Simulation summary

| Compound | Symmetry | Case | Method | Remark | Density of states within about 0.2 eV of the Fermi level [states/eV per atom] |
|---|---|---|---|---|---|
| TiWSe3Te | - | two-dimensional (2D) nanosheet | revPBE | - | 0.544 |
| Cs2SBrF6 | Fm-3m, No. 225 | - | r²SCAN | - | 0.414 |
| Heusler SnFe2Ti | - | biaxial ε∥ = -1.5%, (001) plane | LDA | doubtful | 0.175 |
| TaSi (tantalum silicide) | P63/mmc, No. 194 | pressurized to 4.5 GPa | LDA | - | 0.796 |